Q: What does DFT (r2SCAN) give for Cr3GaN in P-4m2 (wavelength: 633, thickness: 10)?
A: The b* color value (+ yellow, − blue) is 1, the chroma C* is 4, the solar absorptance α_s (flat surface) is 50 %, the visible light transmittance of a film 10 nm thick is 29 %, the energy width of the hyperbolic regime is 0.00 eV and the polarization-dependent reflectance difference (633 nm) is 1 points.